When BaZnOSe in P3m1 is calculated with r2SCAN meta-GGA, the 11 component of the elastic stiffness tensor in Voigt notation is 98.1 GPa, the 12 component of the elastic stiffness tensor in Voigt notation is 46.0 GPa, the 13 component of the elastic stiffness tensor in Voigt notation is 38.9 GPa, the 33 component of the elastic stiffness tensor in Voigt notation is 73.6 GPa, the 44 component of the elastic stiffness tensor in Voigt notation is 25.5 GPa and the 14 component of the elastic stiffness tensor in Voigt notation is -12.9 GPa.